First-principles data

Crystal; Space group; System; Theory; Remark; Result
ZrWO5; I4mm; -; LDA; doubtful; hole effective mass (harmonic mean over directions) 1.538 m0
ordered Si₀.₅Ge₀.₅; P-6m2; (10-10) in-plane biaxial strain of -1%; MACE-MPA-0 (machine-learned potential); -; lowest q = 0 optical phonon frequency ν_opt (minus sign if imaginary) 92.03 cm-1